formula; symmetry; theory; magnetic moment [μB/atom]
Pb2PtO6 (lead platinum oxide); Pnnm, No. 58; r²SCAN; 0.00
Mg4TlAs3; P4/mmm; r²SCAN; 0.00
Mg-Co-Sn compound MgCo2Sn; Fm-3m, No. 225; r²SCAN; 0.00
PbCuF4; I4/mcm; r²SCAN; 0.00
MnCrO3(OH); Pc, No. 7; r2SCAN+U; 0.00
NaMnVO4 (sodium manganese vanadium oxide); Cc, No. 9; r2SCAN+U; 0.00
CaI2 (calcium iodide); Pnnm, No. 58; r2SCAN+rVV10; 0.00
pyrochlore Gd2Ti2O7; -; r²SCAN; 0.00
La3Bi2Sb (lanthanum bismuth antimonide); P-3m1, No. 164; r²SCAN; 0.00
Ba3MnSe5 (barium manganese selenide); P63/m, No. 176; r2SCAN+rVV10; 0.00
Cs2TlSrBr5; P21/m; r2SCAN+rVV10; 0.00
BiTeCl; P3m1, No. 156; r2SCAN+D4; 0.00